First-principles data

HSE06 ΔSCF on r2SCAN geometries run on amorphous In-Zn oxide (In:Zn = 1:1), hydroxyl's O at interstitial H (charge +1) (remark: a learned potential made the glass; without the cell's charged background, about 0.2 eV higher per unit of positive charge; some sites aren't minima in HSE06; some sites include a lasting rearrangement of the glass) finished: core-level O 1s binding-energy shift (relative to its element's mean in the defect-free film, mean over the 4 sites where it's bonded to 3 Zn) = 1.39 eV
r2SCAN ΔSCF on HSE06 geometries run on a-HfO₂/a-InGaZn₄O₇ stack, O atom (bonded to 2 Zn at 1.95 to 1.97 Å and 1 Hf at 2.06 Å; 3.1 Å from the defect's centre; 0.5 Å into the amorphous InGaZn4O7 from the interface) at an O vacancy (charge 0; 2.7 Å into the amorphous InGaZn4O7 from the interface) in a stack (remark: atoms' shifts narrowly missed their lab check; one small model of the interface) finished: core-level O 1s binding-energy shift (relative to the same atom without the defect) = 0.04 eV
LAK ΔSCF on r2SCAN geometries run on In-Ga-O in the amorphous phase (In:Ga at. ratio 1:2), O atom (neighbours Ga at 1.87 Å (which has 5 O), In at 2.15 Å (6 O), Ga at 2.17 Å (5 O), In at 2.23 Å (5 O); 2.48 Å from the defect) at interstitial H (charge -1; as H on metal; nearest metals In at 1.8 Å, In at 2.0 Å, Ga at 2.7 Å, Ga at 2.9 Å and Ga at 3.0 Å) (remark: not checked against measurements; a learned potential made the glass; usually not the lowest form at this charge; without the cell's charged background, about 0.2 eV higher per unit of positive charge) finished: core-level O 1s binding-energy shift (relative to its element's mean in the defect-free film) = -1.02 eV
HSE06 ΔSCF on r2SCAN geometries run on amorphous oxide with a metal composition of In:Ga:Zn = 3:2:1, O atom (neighbours Ga at 1.81 Å (which has 4 O), In at 2.14 Å (6 O), In at 2.21 Å (5 O); 3.12 Å from the defect) at an O vacancy (charge 0; the missing O was bonded to 1 In, 1 Ga and 2 Zn; nearest metals Ga at 1.7 Å, Zn at 2.0 Å, In at 2.4 Å, Zn at 2.5 Å and Ga at 3.2 Å) (remark: not checked against measurements; a learned potential made the glass) finished: core-level O 1s binding-energy shift (relative to its element's mean in the defect-free film) = -0.22 eV